Q: What does r2SCAN+D3(BJ) give for monoclinic GaIn3Se3S (Cm) (+1% uniaxial strain parallel to [001]) (remark: without LO-TO splitting)?
A: The highest-frequency Γ mode without LO–TO splitting is 286 1/cm.

Q: What does BLYP give for cubic W-Rh compound WRh7 (Fm-3m)?
A: The calculated band gap E_g is 0.00 eV.

Task: estimate the DFT-r2SCAN result for orthorhombic tantalum vanadium iridium oxide TaVIr2O8 (Immm) (+0.5% equibiaxial strain in (001)).
Answer: lowest optical-branch frequency at the BZ center (negative for an imaginary mode) 70.78 1/cm

Q: What does DFT-HSE06 give for cubic Hf-Zr-Co compound HfZrCo4 (F-43m)?
A: The lowest optical-branch frequency at the BZ center (negative for an imaginary mode) is 91.86 1/cm.